With HSE06 on r²SCAN geometries, we obtain for an O atom (bonded to 1 Ga and 3 Zn; 3.95 Å from the defect) at interstitial H (charge -1; as a hydroxyl; nearest metals In at 2.5 Å, Zn at 2.7 Å, Zn at 2.7 Å, Zn at 2.7 Å and Zn at 2.7 Å) in amorphous In-Ga-Zn oxide (In:Ga:Zn = 1:1:4) (remark: such values missed their lab check; a learned potential made the glass; metals trap two of the electrons, and in HSE06 such forms are almost never as stable as charge +1; includes a lasting rearrangement of the glass) a ¹⁷O quadrupole coupling constant (C_Q) of 1.39 MHz. With LAK on r²SCAN geometries, we obtain for an O atom (bonded to 3 In and 1 Zn; 3.58 Å from the defect) at interstitial H (charge -1; as a hydroxyl; nearest metals Zn at 2.3 Å, Zn at 2.6 Å, Zn at 2.6 Å, Zn at 2.6 Å and Zn at 2.7 Å) in amorphous In-Zn oxide (In:Zn = 1:2) (remark: such values missed their lab check; a learned potential made the glass; it may ionize in a larger cell; metals trap two of the electrons, and in HSE06 such forms are almost never as stable as charge +1) a ¹⁷O quadrupole coupling constant (C_Q) of 1.42 MHz. Calculations on an O atom (bonded to 2 In and 1 Ga; 3.11 Å from the defect) at interstitial H (charge -1; as a hydroxyl; nearest metals Ga at 2.4 Å, In at 2.5 Å, Zn at 2.5 Å, In at 2.8 Å and In at 2.8 Å) in amorphous InGaZnO4 (cooled at 270 K/ps) with HSE06 on r²SCAN geometries (remark: such values missed their lab check; a learned potential made the glass; metals trap two of the electrons, and in HSE06 such forms are almost never as stable as charge +1; includes a lasting rearrangement of the glass) yield a ¹⁷O quadrupole coupling constant (C_Q) of 6.17 MHz. With LAK on r²SCAN geometries, we obtain for an O atom (bonded to 2 In and 1 Ga at 1.79 to 2.14 Å) in amorphous In-Ga oxide (In:Ga = 1:2) (defect-free, quenched sample 2) (remark: such values missed their lab check; a learned potential made the glass) a ¹⁷O quadrupole coupling constant (C_Q) of 4.45 MHz. Calculations on an O atom (bonded to 1 In, 1 Ga and 1 Zn; to 1 In, 1 Ga and 2 Zn without the defect; 3.92 Å from the defect) at an O vacancy holding two H (charge 0; as two H on metals; the missing O was bonded to 1 In, 2 Ga and 1 Zn; nearest metals Ga at 1.8 Å, Ga at 2.1 Å, In at 2.1 Å, Zn at 2.6 Å and Zn at 3.6 Å) in a-InGaZnO (In:Ga:Zn = 1:2:1) with HSE06 on r²SCAN geometries (remark: such values missed their lab check; a learned potential made the glass) yield a ¹⁷O quadrupole coupling constant (C_Q) of -4.75 MHz. Calculations on an O atom (bonded to 1 In and 2 Ga; 3.22 Å from the defect) at an O vacancy holding one H (charge -1; as H on metal; the missing O was bonded to 2 In and 1 Ga; nearest metals In at 1.8 Å, In at 2.1 Å, Ga at 2.1 Å, In at 3.7 Å and Ga at 3.7 Å) in amorphous oxide of In and Ga in the atomic ratio 1:1 with LAK on r²SCAN geometries (remark: such values missed their lab check; a learned potential made the glass; metals trap two of the electrons, and in HSE06 such forms are almost never as stable as charge +1) yield a ¹⁷O quadrupole coupling constant (C_Q) of 4.66 MHz. With HSE06 on r²SCAN geometries, we obtain for an O atom (bonded to 3 In; 3.98 Å from the defect) at interstitial H (charge +1; as a hydroxyl; nearest metals Ga at 2.5 Å, Ga at 2.6 Å, Ga at 2.6 Å, In at 2.8 Å and In at 2.9 Å) in amorphous oxide of In and Ga in the atomic ratio 2:1 (remark: such values missed their lab check; a learned potential made the glass) a ¹⁷O quadrupole coupling constant (C_Q) of 4.19 MHz. With LAK on r²SCAN geometries, we obtain for an O atom (bonded to 3 In and 1 Zn at 2.07 to 2.20 Å) in amorphous oxide of In and Zn in the atomic ratio 1:5 (sample 2, generated by quenching, no defect introduced) (remark: such values missed their lab check; a learned potential made the glass) a ¹⁷O quadrupole coupling constant (C_Q) of 2.60 MHz. Calculations on an O atom (bonded to 2 Ga and 1 Zn; 3.59 Å from the defect) at interstitial H (charge +1; as a hydroxyl; nearest metals Ga at 2.4 Å, In at 2.6 Å, Zn at 2.6 Å, Ga at 2.8 Å and In at 3.1 Å) in amorphous In-Ga-Zn oxide (In:Ga:Zn = 3:2:1) with LAK on r²SCAN geometries (remark: such values missed their lab check; a learned potential made the glass) yield a ¹⁷O quadrupole coupling constant (C_Q) of 4.00 MHz. Calculations on an O atom (bonded to 2 Ga and 1 Zn at 1.84 to 1.96 Å) in amorphous oxide of Ga and Zn in the atomic ratio 2:1 (sample 1, generated by quenching, no defect introduced) with HSE06 on r²SCAN geometries (remark: such values missed their lab check; a learned potential made the glass) yield a ¹⁷O quadrupole coupling constant (C_Q) of 6.28 MHz. With HSE06 on r²SCAN geometries, we obtain for an O atom (bonded to 2 Ga and 1 Zn; 3.07 Å from the defect) at an O vacancy holding one H (charge -1; as H on metal; the missing O was bonded to 2 In and 1 Ga; nearest metals Ga at 1.5 Å, In at 1.7 Å, In at 2.3 Å, Ga at 3.8 Å and In at 3.9 Å) in amorphous In-Ga-Zn oxide (In:Ga:Zn = 2:1:1) (remark: such values missed their lab check; a learned potential made the glass; metals trap two of the electrons, and in HSE06 such forms are almost never as stable as charge +1; the sign means little, as η is near 1) a ¹⁷O quadrupole coupling constant (C_Q) of -4.97 MHz. Calculations on an O atom (bonded to 3 In and 1 Zn at 1.98 to 2.31 Å) in amorphous oxide of In and Zn in the atomic ratio 1:3 (sample 2, generated by quenching, no defect introduced) with HSE06 on r²SCAN geometries (remark: such values missed their lab check; a learned potential made the glass; the sign means little, as η is near 1) yield a ¹⁷O quadrupole coupling constant (C_Q) of 1.62 MHz.